Simulation summary

formula	system	method	remark	transition level above valence band of amorphous In2O3 (+3/+1) [eV]
an O vacancy with 2 N in place of 2 O beside it near the interface of amorphous HfO2 on amorphous In2O3	2.4 Å into the amorphous In2O3 from interface 1	HISS	one site in one model; the glass itself may hold the carrier; the same calculation in HSE06 missed its lab check	2.19